Calculations on MnGaSbS (R3m, No. 160) with PBEsol (remark: not the ground state) yield a formation energy per atom of -0.16 eV/atom.
Calculations on Pd2CuSn (Fm-3m, No. 225) with BEEF-vdW yield a formation energy per atom of -0.39 eV/atom.
Calculations on ZnGeSe (P3m1, No. 156) with r²SCAN yield a formation energy per atom of -0.01 eV/atom.
With WC, we obtain for Li8Ge (I4/mmm, No. 139) (remark: doubtful: it includes the strain energy of another functional's geometry) a formation energy per atom of -0.15 eV/atom.
Calculations on ordered Mg0.75Zn0.25Sn0.5Si0.5O3 (P1, No. 1) with AM05 (remark: doubtful: it includes the strain energy of another functional's geometry) yield a formation energy per atom of -2.18 eV/atom.
With PBEsol, we obtain for Ru3Co3Ni (I4mm, No. 107) a formation energy per atom of 0.15 eV/atom.
Calculations on PdInF6 (C2/m, No. 12) with LDA (remark: doubtful: it includes the strain energy of another functional's geometry) yield a formation energy per atom of -1.92 eV/atom.
With MACE-MPA-0 (machine-learned potential), we obtain for Sn3Ge3S2Te4 (Pm) a formation energy per atom of -0.21 eV/atom.
Calculations on Ti2Co2SiGe (Pm) (Pm order with 58% unlike pairs) with PBEsol yield a formation energy per atom of -0.79 eV/atom.
Calculations on AgSnGe2Te4 (P2/m, No. 10) with PBEsol yield a formation energy per atom of -0.11 eV/atom.
Calculations on Sr2SiS4 (P21/m, No. 11) with MS-B86bl yield a formation energy per atom of -1.60 eV/atom.
With r²SCAN, we obtain for MgCuPI (Pmm2) a formation energy per atom of -0.37 eV/atom.